{"compound": "low quartz (SiO2)", "system": "Ga-Zr pair (Ga_Si–Zr_Si), charge 0, spin 1/2, about C1 symmetry, nucleus: Si with 4 O at 1.60 to 1.62 Å, 4.18 Å from the atom with the most spin", "method": "r2SCAN on HSE06 geometries", "remark": "HSE06, which gave the structure, may spread the hole too far; the isotropic part lacks core polarization", "isotropic ²⁹Si hyperfine coupling a [MHz]": -0.07, "axial ²⁹Si hyperfine coupling b (A∥ = a + 2b) [MHz]": -0.21}
{"compound": "4H-SiC", "system": "Pt at an interstitial site (Pt_i), 4H polytype, charge -1, spin 1/2, about C1 symmetry, nucleus: Si with 2 C at 1.81 to 1.85 Å, 1 Pt at 2.13 Å and 2 Si at 2.54 to 2.57 Å, with the most spin", "method": "r2SCAN on HSE06 geometries", "remark": "the isotropic part lacks core polarization", "isotropic ²⁹Si hyperfine coupling a [MHz]": -335, "axial ²⁹Si hyperfine coupling b (A∥ = a + 2b) [MHz]": -42.1}
{"compound": "beta-Si3N4", "system": "C-Ti pair (C_Si–Ti_Si), charge -3, spin 1/2, about C1 symmetry, nucleus: Si with 4 N at 1.65 to 1.75 Å, 3.08 Å from the atom with the most spin", "method": "r2SCAN on HSE06 geometries", "remark": "the isotropic part lacks core polarization", "isotropic ²⁹Si hyperfine coupling a [MHz]": -25.5, "axial ²⁹Si hyperfine coupling b (A∥ = a + 2b) [MHz]": -1.29}
{"compound": "baddeleyite (ZrO2)", "system": "Cl-Si pair (Cl_O–Si_Zr), charge 0, spin 1/2, on the O site with 3 Zr at a mean 2.09 Å, about C1 symmetry, nucleus: Si with 5 O at 1.72 to 1.86 Å and 1 Cl at 2.35 Å, part of the defect, 4.67 Å from the atom with the most spin", "method": "PBEsol on HSE06 geometries", "remark": "this charge is never the stable one; the isotropic part lacks core polarization", "isotropic ²⁹Si hyperfine coupling a [MHz]": -0.05, "axial ²⁹Si hyperfine coupling b (A∥ = a + 2b) [MHz]": -0.06}